DFT results

CuBS2 (Pna2_1), (100)-oriented surface by DFT (r2SCAN) → surface energy σ 0.3 J/m²
Cu9Zn5 (R-3m) by DFT (r2SCAN) → mean atomic volume 12 A^3/atom
BePd2S3 (I-4m2) by DFT (r2SCAN) → enthalpy of formation -0.7 eV atom⁻¹
BaCa2LaIr (P4/mmm) by DFT (r2SCAN) → ρ 4.50 g/cm³, energy relative to competing phases 25 meV per atom, cohesive energy of the solid 3.78 eV atom⁻¹, total DOS at the Fermi energy 0.70 per eV per atom
NaBiSe2 (C2/c), carriers: electrons by hybrid DFT (HSE06) → HSE06 minimum same-k energy spacing from the lowest conduction band to the next near the conduction band minimum (up to 5 eV) 0.43 eV
ordered GaSb0.25As0.75 (P-43m) by G0W0 from r2SCAN → G₀W₀ valence-band complexity factor 1.9, mh* (G0W0, lightest direction) 0.34 m_0, one-shot GW effective mass of holes in the heaviest direction 0.34 m_0, assured hole Fermi-surface complexity factor Nv*K* at the G₀W₀ level 1.9, assured valence-band density of states effective mass in the G0W0 approximation 0.52 m_0
osarsite (OsAsS) (P21/c), temperature: 300 by r2SCAN+rVV10 → lattice thermal conductivity along the c axis at 300 K (BTE, r2SCAN) 41.42 W/(m K)
K2Ag2US4 (C2/m) by r2SCAN with independent particles and HSE06's gap, where absorption reaches 1 per μm (remark: by direct transitions alone, 0.46 eV above the indirect gap) → optical absorption edge taken at α = 1 μm⁻¹ 2.71 eV
Hf2BeB3 (Fmmm) by Ziman's formula (on r2SCAN's electron-phonon coupling, with PBEsol's spin-orbit correction) → phonon-limited temperature coefficient of resistivity α (300 K) 0.486 % per K
Pt6Sn2B (Fm-3m) by r2SCAN, with independent particles → extinction coefficient k of the film at 193 nm 2.09, refractive index n of the film at 193 nm 1.86
SmPt2B2C (I4/mmm) by DFT (r2SCAN) → bulk modulus B 214 GPa
Ag6GeSi2O9 (P2_12_12_1) by DFT (r2SCAN) → ρ 6.23 g/cm³, energy relative to competing phases 33 meV per atom, cohesive energy of the solid 4.47 eV atom⁻¹